Computed values

Within optB88-vdW//rev-vdW-DF2, CH2C(C)CH on Al-terminated RuAl(100) (remark: the same calculation in rev-vdW-DF2 missed its lab check) is found to have a formation energy ΔE_f with respect to gaseous CH4 and H2 of 5.73 eV.

amorphous indium zinc oxide (2:1 In:Zn) with one O replaced by F (on O site, pre-defect bond distances to Zn/In/In = 1.90/2.05/2.08 Å, E_C − E_F = 0, w.r.t. ½F2 and ½O2) was studied in DFT-r2SCAN (remark: a learned potential made the glass; not checked against measurements; one site in one model), where its defect formation energy, q = +1 equals -1.71 eV.